Calculated properties

harmonic transition-state theory on RPBE//rev-vdW-DF2 gives the reaction AlH3(N(CH3)3)* → AlH2(N(CH3)3)* + H* on Al-terminated Al3Ti(110) precovered with 3.6 CH3CH(CH3)O per nm² (1.4 nm² cell) (remark: the layer rearranges into a higher form than its reference, and a lower one may exist; may be too fast, as any rise to the separated fragments isn't counted) a log10 of the reaction probability per collision from the gas (300 °C, if the layer doesn't block it) of -17.7.
PBEsol on rescaled r2SCAN geometries predicts that a free-standing 3.1 nm thick (0001) film of Al3Ir [#194] (24 atomic planes, both surfaces truncated at the Al plane 1.32 Å above the next Al/Ir plane) has a largest atomic magnetic moment of 0.12 μB, a lowest atomic magnetic moment (negative if opposed to the largest) of 0.00 μB and a net sum of the atomic magnetic moments (per 32-atom cell) of 0.46 μB.
binary-encounter-Bethe (BEB) theory on G0W0 levels//ωB97X-D3(BJ) gives gaseous Al(allyl)2 (name: bis(allyl)aluminium) (remark: not checked against measurements) an electron energy at the peak of the ionization cross section of 66 eV.
DFT (r2SCAN) predicts that Mn diffusion along the Σ27 (115)[1-10] symmetric tilt grain boundary in fcc Cu (remark: this method missed its lab check) has a segregation energy from its most stable site in bulk Cu (negative if bound) of -0.29 eV.
harmonic transition-state theory on r2SCAN+rVV10//rev-vdW-DF2 gives the reaction Al(CH3CH(CH2)CH3)2* + Ni(tmeda)Cl2* → Al(CH3CH(CH2)CH3)2Cl* + Ni(tmeda)Cl* on Al/Ni-terminated NiAl(110) (tmeda: tetramethylethylenediamine) (remark: the same calculation in rev-vdW-DF2 missed its lab check on barriers; the path may rise further; only an estimate, as no saddle converged; further bonds break past the saddle) a log10 of the forward rate constant in s⁻¹ (200 °C, per site at unit coverages) of 8.5, a log10 of the forward rate constant in s⁻¹ (300 °C, per site at unit coverages) of 9.1, a log10 of the forward rate constant in s⁻¹ (400 °C, per site at unit coverages) of 9.5 and a log10 of the backward rate constant in s⁻¹ (300 °C, per site at unit coverages) of 3.6.
ωB97X-D3(BJ) gives gas-phase ligand exchange between TaCl5 and GeH4 to form TaHCl4 and GeH3Cl a reaction entropy at 298 K and 1 bar of 29.1 J/(mol K) and a zero-point contribution to the reaction enthalpy of 3.3 kJ/mol.
hybrid DFT (HSE06) gives an N dangling bond backed by three Ga, with the N replaced by S, near the Si3N4/polar GaN interfaces (at a depth of 1.0 Å in GaN, measured from interface 2 between its N face (000-1) and Si3N4) (remark: one site in one model) a net spin moment (charge state +2) of 0.00 μB, a length of the S atom's shortest bond, to N (charge state +2) of 1.746 Å and an intrinsic atomic orbital (IAO) charge of the S atom (charge state +2) of 0.27 e.
DFT (PBEsol) predicts that the band of the symmetric N-C stretch of CH3 bonded to N (the lower in wavenumber of 2 such; one mode per cell) at the reacting site after the step SiMe2(NMe2)2 → SiMe2(NMe2)* + NMe2* on bare monoclinic HfO2(-111) (1.3 nm² cell) (remark: not checked against measurements; the product may have lower forms) has an infrared intensity (per cell, field normal to the surface) of 110 km/mol.
DFT (r2SCAN) gives a free-standing 0.68 nm thick (112) film of NbAs [I41md] (6 atomic layers, unlike faces with the top one Nb-terminated, with 3.2 N atoms/nm² adsorbed in an ordered layer on the top face, 300 K, current along [1-10], by projection on atomic spheres) (remark: magnetic here, unlike the bulk, perhaps spuriously; functionals differ widely on its moments; very sensitive to the Fermi level) a share of the ballistic conductance (on the adsorbed N) of 1.7 %, a share of the ballistic conductance (layer 1 from the top, Nb) of 26.1 %, a share of the ballistic conductance (layer 2 from the top, As) of 4.0 %, a share of the ballistic conductance (layer 3 from the top, Nb) of 25.7 %, a share of the ballistic conductance (layer 4 from the top, As) of 2.8 % and a share of the ballistic conductance (layer 5 from the top, Nb) of 35.6 %.
hybrid DFT (HSE06) gives Y on Si's site in 4H-SiC [P63mc] (on the quasi-cubic site of Si, net spin 0 μB at charge +1 and 1 μB at charge 0) (remark: the spin is unsure; may be a broken-symmetry spin state; the carrier changes its orbital on the way; from an extrapolated curve; such barriers missed their lab check, and real ones can be far lower) a classical capture barrier from the configuration-coordinate curves (hole capture at charge 0) of 0.02 eV.
RPBE//rev-vdW-DF2 gives the reaction HCO* → CH* + O* on Rh(100) an activation barrier from the adsorbed reactant of 1.06 eV.
hybrid DFT (HSE06) gives interstitial hydrogen near the SiO2/Si(111) heterointerface (9.0 Å on the Si side of interface 2, coordinated by 2 Si at charge +1 and by 1 Si at charge -1) (remark: one site in one model; this method missed its lab check) an isotropic Si-29 hyperfine coupling of the atom with the most spin (charge state 0) of -112.5 MHz.
r2SCAN ΔSCF on r2SCAN+rVV10 geometries predicts that an O atom (in a molecule with no bond to the surface; bonded to C; accepting 2 H bonds from O) of intact adsorbed EtCOOH on hydroxylated alpha-phase Al2O3 (0001) with 15.3 × 10¹⁴ bridging OH groups per cm² (surface coverage 0.73 nm⁻²) (remark: not checked against measurements) has a core-level O 1s binding-energy shift (relative to O bonded to C in gaseous EtCOOH) of -1.50 eV, an initial-state part of the O 1s shift (relative to O bonded to C in gaseous EtCOOH) of -0.35 eV and a final-state (screening) part of the O 1s shift (relative to O bonded to C in gaseous EtCOOH) of -1.15 eV.
r2SCAN-D4/SMD//B3LYP-D4 gives Si-Si bond cleavage in Si(OH)3-SiH2PH2 by OH⁻ in aqueous solution (P-doped Si cluster model) (3 added explicit waters, c(etchant) = 1 mol/L, along the associative path) (remark: this method missed its lab check; in ωB97M-V/SMD it lies below a neighboring minimum, so is no barrier from that side) a Gibbs energy of the second transition state relative to the separated reactants (Si-Si breaks, 25 °C) of 17.1 kJ/mol.
optB88-vdW//rev-vdW-DF2 predicts that Hf(N(CH3)2)4(NH2)* on Hf/N-terminated HfN(100) (remark: the same calculation in rev-vdW-DF2 missed its lab check) has a formation energy (against Hf(s), CH4(g), NH3(g) and H2(g)) of 0.02 eV.
RPBE//r2SCAN+rVV10 predicts that the etch step (*Ge)2Ge(OH)2 + H2O(g) + NH3(g) → (*Ge)Ge(OH)3 + *GeH + NH3(g) (H2O breaking the Ge-Ge back bond, with NH3 as the proton's relay; once the site has reacted with 1 H2O) on H-terminated Ge(100)-(2×1) (one H per dimer atom) (supercell cross-section 1.28 nm²) (remark: r2SCAN+rVV10 missed its lab check on barriers; a barrierless path may exist; a higher saddle may lie on the way; the saddle covers only a later part of the step; the saddle covers only part of the step) has a reverse barrier (from the adsorbed products) of 1.09 eV.